According to r²SCAN-D4//ωB97X-D3(BJ), the gas-phase dissociative ionization e⁻ + SnFI → SnI + F⁺ + 2 e⁻ (remark: not checked against measurements) has an Eth (thermochemical, 0 K) of 22.51 eV. According to ωB97M-V//ωB97X-D3(BJ), the gas-phase dissociative ionization e⁻ + SiH3(Me-amd) → SiH2(Me-amd)⁺ + H + 2 e⁻ (Me-amd: N,N'-dimethylacetamidinato) (remark: not checked against measurements) has an Eth (thermochemical, 0 K) of 8.19 eV. According to B2GP-PLYP-D3(BJ)//ωB97X-D3(BJ), the dipolar dissociation (DD) channel e⁻ + TeBr(NH2) → Br⁻ + [Te(NH2)]⁺ + e⁻ (gas phase) (remark: not checked against measurements; a ground state's spin is unsure) has an Eth (thermochemical, 0 K) of 7.10 eV. According to r²SCAN-D4//ωB97X-D3(BJ), the gas-phase dissociative ionization e⁻ + ZnMe(OSiMe3) → Zn(OSiMe3) + CH3⁺ + 2 e⁻ (remark: not checked against measurements) has an Eth (thermochemical, 0 K) of 13.22 eV. According to r²SCAN-D4//ωB97X-D3(BJ), gas-phase Ti(NH2)⁺ production via e⁻ + Ti(NH2)2 → Ti(NH2)⁺ + NH2 + 2e⁻ (remark: not checked against measurements) has an Eth (thermochemical, 0 K) of 10.36 eV. According to r²SCAN-D4//ωB97X-D3(BJ), the gas-phase dissociative electron attachment e⁻ + i-C3F7OCH3 → i-C3F7 + OCH3⁻ (parent molecule: heptafluoroisopropyl methyl ether) (remark: not checked against measurements) has an Eth (thermochemical, 0 K) of 2.17 eV. At the ωB97M-V//ωB97X-D3(BJ) level, gas-phase dissociative attachment (e + GeH2(AsH3) → AsH3 + GeH2⁻) (remark: not checked against measurements) shows an Eth (thermochemical, 0 K) of -0.41 eV. At the r²SCAN-D4//ωB97X-D3(BJ) level, dissociative electron capture by gaseous SOF3 to give SF3 + O⁻ (remark: not checked against measurements) shows an Eth (thermochemical, 0 K) of 2.73 eV.